DFT results

| Compound | Symmetry | System | Method | Remark | Result | experiment |
|---|---|---|---|---|---|---|
| rhombohedral Cr₆PSb₅ | No. 155 | - | SevenNet-l3i5 (machine-learned potential) | without LO-TO splitting | highest-frequency Γ mode without LO–TO splitting 283 cm-1 | - |
| C16 Zr₂Rh | - | -0.75% isotropic strain within the (001) plane | PBEsol+SOC | - | N(E) within ~0.2 eV of E_F 1.320 states/eV per atom | - |
| anhydrite (CaSO₄) | No. 63 | +1% biaxial strain parallel to (100), zero out-of-plane strain | optB88-vdW | - | conduction-band effective mass 0.52 m₀ | - |
| orthorhombic ordered Cd₀.₅Zn₀.₅Te | No. 26 | - | DFT-PBE | - | theoretical density 5.487 g cm⁻³; mean nearest-neighbour distance 2.725 Å; lattice constant a 4.500 Å; b-axis length 7.844 Å; c lattice constant 7.424 Å; avg. NN distance at the Te site (4 neighbors) 2.773 Å | - |
| trigonal ZrSi₄C₅ | No. 156 | - | DFT-PBE | - | computed minimum direct energy gap 0.599 eV | - |
| monoclinic ordered Mg₀.₅Zn₀.₅O | No. 8 | Cm chemical order, 50% hetero-pairs | RPBE | - | ΔH_f -1.98 eV/atom | - |
| orthorhombic CoNi₂RhAl₄ | No. 47 | - | SevenNet-l3i5 (machine-learned potential) | - | bulk modulus B_0 171 GPa | - |
| rhombohedral ordered Mg₀.₇₅Zn₀.₂₅O | No. 166 | -2.25% isotropic strain within the (101̄0) plane | optB88-vdW | - | ΔE vs. the undeformed cell 10.78 meV/atom; avg. in-plane stress (+ = tension) -8.505 GPa | - |
| monoclinic SrC₂ | - | -1% strain applied along the [001] axis | DFT-PBE | - | maximum first-shell Sr–neighbour separation r_max 3.003 Å; mean transverse strain ε_trans 0.384 % | - |
| B2 MgAu | - | - | DFT-r2SCAN | - | theoretical density 10.53 g cm⁻³; mean nearest-neighbour distance 2.830 Å; lattice constant a 3.268 Å; avg. NN distance at the Mg site (8 neighbors) 2.830 Å | a = 3.259 Å (CsCl type) |
| orthorhombic HfNbTi₂O₈ | No. 47 | -1% isotropic strain within the (001) plane | DFT-r2SCAN | - | cell volume per atom 11.1 Å³ per atom | - |
| trigonal NbMoSeTe₃ | No. 156 | - | DFT-r2SCAN | - | N(E) within ~0.2 eV of E_F 0.571 states/eV per atom | - |
| rhombohedral ordered Sc₀.₆Al₀.₄N | No. 166 | -1% strain applied along the [0001] axis | PET-MAD-S 1.6 (machine-learned potential) | - | ΔE vs. the undeformed cell 1.538 meV/atom; uniaxial stress (tension positive) -4.947 GPa | - |
| trigonal NaBiTeSe | No. 156 | P3m1 chemical order, 33% hetero-pairs | DFT-PBE | - | lattice constant a 5.173 Å; c lattice constant 13.40 Å; theoretical density 4.691 g cm⁻³; mean nearest-neighbour distance 2.871 Å | - |
| monoclinic ordered Hf₀.₅Ti₀.₅O₂ | No. 12 | sheared by +6.75% between the [010] and [001] axes | DFT-PBE | doubtful: the cells may differ in a second way, such as a distortion that only some of them made, so their differences needn't come from the stated change | computed minimum direct energy gap 2.863 eV | - |
| trigonal ZrTi₂N₃ | No. 164 | - | DFT-PBE | - | N(E) within ~0.2 eV of E_F 0.382 states/eV per atom | - |